At the r2SCAN meta-GGA level, V₅Cr [Cmmm] shows an energy of formation of 0.02 eV/atom.
According to r2SCAN meta-GGA, Hf2CoB2 [P4/mbm] has an energy of formation of -0.73 eV/atom.
At the r2SCAN meta-GGA level, Na₂TlAlO₄ [I4̄] shows an energy of formation of -1.92 eV/atom.
According to r2SCAN meta-GGA, Sc₄Zr [Cmmm] has an energy of formation of 0.07 eV/atom.
At the r2SCAN meta-GGA level, CaCu₂In [Pnma] shows an energy of formation of -0.21 eV/atom.
According to r2SCAN meta-GGA, Ti₃GaN [Cmcm] has an energy of formation of -1.18 eV/atom.
According to r²SCAN+rVV10, ScOF [Pmmn] has an energy of formation of -4.07 eV/atom.
According to r2SCAN meta-GGA, Cu2ZnAsS4 [I-42m] has an energy of formation of -0.36 eV/atom.
At the r2SCAN meta-GGA level, Zr₄Ni₃Pt [Pmm2] shows an energy of formation of -0.63 eV/atom.
At the r2SCAN meta-GGA level, Hf₆RuSi₂ [P6̄2m] shows an energy of formation of -0.56 eV/atom.
At the r²SCAN+rVV10 level, RbAuSb [Imma] shows an energy of formation of -0.44 eV/atom.
At the r²SCAN+U level, Cs₂CeFe₂O₆ [R3̄m] shows an energy of formation of -2.07 eV/atom.
According to r2SCAN meta-GGA, La₂Ir₄CuSn₃ [P4̄m2] has an energy of formation of -0.57 eV/atom.
At the r2SCAN meta-GGA level, Ba₅ZnIn₂ [Pbam] shows an energy of formation of -0.33 eV/atom.
At the r2SCAN meta-GGA level, LaMgAuGa₂ [Imm2] shows an energy of formation of -0.70 eV/atom.
According to r²SCAN+rVV10, K₃Tb₃ThSe₈ [R3̄m] has an energy of formation of -2.03 eV/atom.
At the r2SCAN meta-GGA level, NaGeNbO₅ [C2/c] shows an energy of formation of -2.40 eV/atom.
At the r²SCAN+U level, Na3Tl3CoF8 [R-3m] shows an energy of formation of -2.37 eV/atom.
At the r2SCAN meta-GGA level, ordered Zr₀.₂Ti₀.₈Pd [P4/mmm] shows an energy of formation of -0.54 eV/atom.
At the r2SCAN meta-GGA level, Er₉Fe₁₀Ge₁₀ [Immm] shows an energy of formation of -0.57 eV/atom.
At the r2SCAN meta-GGA level, K₃RuCl₂F₆ [P3̄m1] shows an energy of formation of -2.30 eV/atom.
According to r2SCAN meta-GGA, Li₂Ti₂Ni₂GaAl [P4̄m2] has an energy of formation of -0.49 eV/atom.
At the r2SCAN meta-GGA level, Nb₂Zn [P4₂/mnm] shows an energy of formation of -0.11 eV/atom.
According to r2SCAN meta-GGA, Zr₆FeAg₂ [P6̄2m] has an energy of formation of 0.00 eV/atom.